Simulation summary

single Rh adatom on Rh(111) at −1.5% biaxial strain / transition-state theory on RPBE with PBEsol's prefactor (remark: not checked against measurements; only a scale, as the barrier is under 3 kT) / k_hop per path along the easiest direction (T = 400 °C) 1.7e+11 s⁻¹
silicon (100) surface in the 2×1 reconstruction with one fluorine atom at each end of every dimer, etch step (*Si)2SiF2 + H2O(g) → (*Si)SiF2(OH) + *SiH (H2O breaking the Si-Si back bond; once the site has reacted with 1 F2), 1.18 nm² cell / HSE06-D3(BJ)//r2SCAN+rVV10 (remark: its k-points omit Γ, so the gap may be too wide) / computed E_gap (thin slab, incl. surface states, before reaction) 1.91 eV / slab valence band maximum (VBM) including surface states, relative to vacuum, before reaction -7.11 eV / lowest unoccupied level of the slab relative to the vacuum level before reaction -5.20 eV / computed energy gap Eg of the thin slab with its surface states at the transition state 1.42 eV / computed electronic gap of the thin slab model with surface-bound products, counting surface states 2.03 eV
H interstitial in amorphous In-Ga-Zn-O (In:Ga:Zn = 4:2:3), 168-atom sample no. 5, Fermi level at the conduction band minimum, against ½H2 / DFT-HSE06 (remark: a learned potential made the glass; not checked against measurements) / E_form (q = +1, most stable site) -1.34 eV / formation energy at the most stable site in charge state -1 (hydride only at charge -1) 0.92 eV
zinc oxide, Cu_Zn-v_O associate, charge -1 / DFT-r2SCAN / mean Bader charge per atom for 3 Zn atoms lying 2.0 Å from the defect center 0.95 e / mean Bader charge per atom for 3 O atoms lying 2.6 Å from the defect center -1.25 e / Q_Zn (Bader, single atom at r = 3.1 Å from the defect centre) 1.26 e / Q_O (Bader, single atom at r = 3.1 Å from the defect centre) -1.27 e / mean Bader charge per atom for 4 O atoms lying 3.3 Å from the defect center -1.27 e / Q_Zn (Bader, single atom at r = 3.4 Å from the defect centre) 1.26 e
an isolated pair of neutral Br and Sb atoms, lowest electronic state found, spin-unrestricted / scalar-relativistic r2SCAN / ⟨S²⟩ at 0.7 Å 2.02 / ⟨S²⟩ at 0.8 Å 2.02 / ⟨S²⟩ at 0.9 Å 2.01 / ⟨S²⟩ at 1 Å 2.01 / ⟨S²⟩ at 1.1 Å 2.01 / ⟨S²⟩ at 1.2 Å 2.01
adsorbed MoO(NH2)Cl4 on β-phase Mo2N(001) with a mixed Mo–N termination / rev-vdW-DF2 (remark: this method missed its lab check; some starts fell apart, so it may be short-lived) / formation energy relative to Mo(s), HCl(g), NH3(g), H2O(g) and H2(g) -6.33 eV
(Al, V)-codoped t-ZrO2 (P42/nmc) with dopants on 6.25% and 6.25% of cation sites, respectively, stress-free, one quasi-random Zr28Al2V2O64 cell / DFT-r2SCAN (remark: the same calculation in r2SCAN+rVV10 missed its lab check; the tetragonal cell is distorted, and is tetragonal only on average) / mean strain-clamped static permittivity, electronic plus ionic 32.0 / lowest principal static dielectric constant at constant strain 20.1 / intermediate principal component of the static permittivity tensor (clamped) 36.3 / maximum principal value of the clamped static dielectric tensor (constant strain) 39.5
elementary step AlClF* → AlCl* + F* at the Al/Ir-terminated (110) surface of IrAl / harmonic transition-state theory on optB88-vdW//rev-vdW-DF2 (remark: the same calculation in rev-vdW-DF2 missed its lab check on barriers) / log10 of the rate constant of the forward reaction in s⁻¹ at 200 °C 2.0 / log10 of the rate constant of the forward reaction in s⁻¹ at 300 °C 3.9 / log10 of the rate constant of the forward reaction in s⁻¹ at 400 °C 5.2 / log10(k_rev/s⁻¹) at 300 °C, per site at unit coverages 10.3
disordered RuO2 layer on Ru(0001), with 3.8 OH per nm² (a model of ruthenium's native oxide) versus amorphous SiO2 with 4.1 OH per nm², initial uptake of HfCl4 after the inhibitor acetylacetone (enol) (100 Pa; a full layer wherever it stays), precursor at 10 Pa / transition-state theory on r2SCAN+rVV10 (no better than guessing on published processes) (remark: this method missed its lab check on sticking probabilities; first steps on ideal surfaces, not a film's selectivity; one patch of a glass that a learned potential made; the slab has a lower form; this approach missed its lab check on selectivity; uptake on oxidised Ru is rough) / lg of the uptake rate on surface-oxidised Ru relative to that on SiO2, at 150 °C 0.0 / lg of the uptake rate on surface-oxidised Ru relative to that on SiO2, at 250 °C 0.0 / lg of the uptake rate on surface-oxidised Ru relative to that on SiO2, at 350 °C 0.0
amorphous In-Ga-Zn oxide (In:Ga:Zn = 5:1:6), O atom (bonded to 2 In and 2 Zn; 3.92 Å from the defect) at interstitial H (charge -1; as H on metal; nearest metals Zn at 1.7 Å, Zn at 1.7 Å, Zn at 1.8 Å, In at 2.9 Å and Zn at 3.3 Å) / DFT-r2SCAN (remark: such values missed their lab check; a learned potential made the glass; usually not the lowest form at this charge; includes a lasting rearrangement of the glass) / electric quadrupole coupling constant C_Q of the O-17 nucleus -2.50 MHz / asymmetry ηQ of the quadrupole coupling tensor 0.13
aqueous conversion of [Sb(H3SiO4)(OH)2(H2O)] (seesaw, singlet, ligand bound by 1 O, protonated at O ×3) to [Sb(H3SiO4)(OH)2] (trigonal pyramidal, singlet, ligand bound by 1 O, protonated at O ×3), balanced by liquid water; ligand, in any protonation state: silicate / LC-ωPBE-D3(BJ)/SMD//B3LYP-D4 with no outer waters (remark: not checked against measurements) / standard Gibbs free energy change at 25 °C -12.3 kJ/mol
indium zinc oxide (amorphous, 1 In per 3 Zn), O atom (bonded to 1 In and 3 Zn; 2.46 Å from the defect) at an O vacancy holding two H (charge 0; as two H on metals; the missing O was bonded to 3 In and 1 Zn; nearest metals In at 2.1 Å, Zn at 2.1 Å, In at 2.2 Å, In at 2.6 Å and Zn at 2.9 Å) / DFT-r2SCAN (remark: not checked against measurements; a learned potential made the glass; with the core hole its sign may differ) / initial-state O 1s binding energy relative to the average for oxygen in the defect-free film 0.42 eV / O 1s BE shift (initial state only, same atom, defective minus pristine) 0.27 eV
bare Pt(111), reaction Mo(C6H6)2 → C12H11Mo* + H* (by C-H scission), 1.07 nm² cell, gas at 10 Pa / transition-state theory on rev-vdW-DF2//r2SCAN+rVV10 (remark: this method missed its lab check on sticking probabilities; crowded by its periodic images; its electronic state is in doubt; the adsorbed molecule has a nearly broken bond) / Arrhenius activation energy of the reaction from the adsorbed state at 250 °C 1.23 eV / log10 of the surface reaction rate constant relative to the adsorbed state, k in s⁻¹, T = 250 °C 2.1
reaction AlCpCl2* → AlCl2* + (Cp)* on Al-terminated γ-TiAl(110) / rev-vdW-DF2 (remark: this method missed its lab check) / transition-state energy relative to the adsorbed reactant 0.39 eV / transition-state energy referenced to the vapor-phase reactant -1.64 eV
AlCl/Co(0001) / r2SCAN+rVV10//rev-vdW-DF2 (remark: the same calculation in rev-vdW-DF2 missed its lab check) / adsorbate binding energy (negative = attractive) -3.07 eV / formation energy relative to Al(s), HCl(g) and H2(g) -2.30 eV
amorphous In-Ga-Zn oxide (In:Ga:Zn = 1:2:1), random O atom, defect-free / r2SCAN with half a core hole (remark: such values missed their lab check; a learned potential made the glass) / onset energy E_onset of the O K absorption edge at 0.25 Mb (average of the 4 sites with a first coordination shell of 2 In, 1 Ga and 1 Zn, 1 eV broadening, calibrated against the measured ZnO peak) 532.17 eV / average O K-edge NEXAFS onset energy (5 sites each bonded to 1 In and 2 Ga, 0.25 Mb cross-section criterion, 1 eV broadening, aligned using the experimental ZnO peak) 532.56 eV / onset energy E_onset of the O K absorption edge at 0.25 Mb (average of the 3 sites with a first coordination shell of 1 In, 2 Ga and 1 Zn, 1 eV broadening, calibrated against the measured ZnO peak) 532.82 eV / onset energy E_onset of the O K absorption edge at 0.25 Mb (average of the 3 sites with a first coordination shell of 1 In, 1 Ga and 1 Zn, 1 eV broadening, calibrated against the measured ZnO peak) 531.87 eV / centroid of the O K-edge X-ray absorption spectrum between 528 and 548 eV, broadened by 1 eV, aligned to the experimental peak of ZnO and averaged over 32 sites 538.93 eV / centre of gravity of the oxygen K-edge X-ray absorption from 528 to 548 eV, with 1 eV broadening and the energy scale set by the measured ZnO peak, smallest of 32 site values 538.33 eV
lanthanum oxide in P-3m1, A-type structure, in tension along [0001], other stresses relaxed / DFT-r2SCAN / transverse strain ε_[2-1-10] under an applied tensile strain of 15% -3.0 % / transverse strain ε_[2-1-10] under an applied tensile strain of 16.2% -3.2 % / transverse strain ε_[2-1-10] under an applied tensile strain of 17.5% -3.3 %
gas-phase bond fission of WH5 yielding WH4 + H / ωB97M-V//ωB97X-D3(BJ) (remark: not checked against measurements) / bond dissociation energy (BDE) at 0 K 2.28 eV
gas-phase reaction Nb(iPr)Cl4 → NbCl4 + iPr / ωB97M-V//PBE0-D3(BJ) (remark: not checked against measurements) / bond-breaking enthalpy at 298 K 131.4 kJ/mol / ΔG (298 K, 1 bar) 75 kJ/mol / ΔG (500 K, 1 bar) 36 kJ/mol / ΔG (700 K, 1 bar) -1 kJ/mol
the gas-phase dissociative electron attachment e⁻ + Co(SiH3)(CO)3 → Co(SiH3)(CO)2⁻ + CO / r2SCAN-D4//ωB97X-D3(BJ) (remark: not checked against measurements; the double hybrid and the other functionals disagree) / thermodynamic threshold energy at 0 K 0.00 eV
cyclo[CH2CH2CH2CH2CH2] adsorbed on Si-terminated IrSi(011) (axes b < a < c) / rev-vdW-DF2 (remark: this method missed its lab check) / adsorbate binding energy (negative = attractive) -0.50 eV / formation energy ΔEf with respect to gaseous CH4 and H2 2.96 eV
the aqueous conversion of [Cu(C5H7O2)(OH)]⁻ (T-shaped, singlet, ligand bound by 2 carbonyl O) to [Cu(C5H7O2)(OH)]⁻ (linear, singlet, ligand bound by 1 carbonyl O), ligand, in any protonation state: acetylacetonate / ωB97M-V/SMD//B3LYP-D4 with no outer waters (remark: not checked against measurements) / standard Gibbs free energy change at 25 °C 3.0 kJ/mol
polar orthorhombic (Pca21) ZrO2 with Mg on 9.38% of the cation sites and compensating vacancies on 4.69% of the O sites, stress-free, one quasi-random Zr29Mg3O61 cell / DFT-PBEsol (remark: a more distorted form of the stress-free polar phase is lower) / mean strain-clamped static permittivity, electronic plus ionic 28.5 / clamped static relative permittivity along a (long axis) 22.4 / static relative permittivity εr along the b axis at constant strain 27.2 / static dielectric constant along the polar c axis at fixed strain 35.9
the reaction CH3C(O)CHC(CH2)O* + O* → CH2C(O)CHC(CH2)O* + OH* on Mo(111) / harmonic transition-state theory on rev-vdW-DF2 (remark: this method missed its lab check on barriers) / log10 of the forward rate constant in s⁻¹ at 200 °C, per site at unit coverages 6.2 / log10 of the forward rate constant in s⁻¹ at 300 °C, per site at unit coverages 7.3 / log10 of the forward rate constant in s⁻¹ at 400 °C, per site at unit coverages 8.1 / log10(k_rev/s⁻¹) at 300 °C, per site at unit coverages 9.0